W₅RuN₆ (space group P6̄m2) was studied in DFT (r2SCAN), where its ΔH_f equals -0.1 eV per atom. Cd₂Mg₂SeTe₃ (space group P3m1) was studied in DFT-PBEsol, where its hole effective mass (harmonic mean over directions) equals 0.279 m_e. HfMoSi₂C₄ (space group P3m1) (+2% biaxial strain in the (0001) plane, other dimensions held) was studied in HSE03 (remark: doubtful: the average over energy may be far from the value at the Fermi level itself, and can even change the other way), where its density of states N(E) averaged over approximately E_F ± 0.2 eV equals 0.279 states/eV per atom. Within DFT-PBEsol, In₄P₃N (space group Cm) is found to have a volume per atom of 23 Å3/atom. Mg₂CdZnTe₄ (space group R3m) was studied in mBJ, where its hole effective mass (harmonic mean over directions) equals 0.447 m_e. Within hybrid DFT (HSE06), Mg₂La₂Pd (space group I4/mmm) is found to have a ΔH_f of -0.4 eV per atom. Within r2SCAN+D3(BJ), GaAlTeS (space group P3m1) (-1.6% biaxial strain in the (0001) plane) is found to have a calculated minimum direct band gap of 1.335 eV. Within DFT (LDA), Ba₂AuIn₃ (space group Cm) (at 4 GPa) is found to have a density of states N(E) averaged over approximately E_F ± 0.2 eV of 0.698 states/eV per atom. LaYInAl (space group F4̄3m) was studied in DFT (r2SCAN) (remark: without LO-TO splitting), where its ω_max(Γ) equals 204 cm^-1. Na4ZnSb2 (space group R-3m) was studied in DFT (r2SCAN), where its mean κ_lat (T = 300 K) equals 1.565 W/(m K), its κ_L (⊥ c, 300 K) equals 1.635 W/(m K), its c-axis lattice thermal conductivity at 300 K equals 1.424 W/(m K) and its direction-averaged lattice contribution to the thermal conductivity at 300 K with every element isotopically pure equals 1.568 W/(m K). Within DFT (r2SCAN), CdN₆ (space group C2) is found to have a volume per atom of 14 Å3/atom. Within r2SCAN+D3(BJ), TiTa₂W₃N₆ (space group P3m1) is found to have a volume per atom of 10 Å3/atom.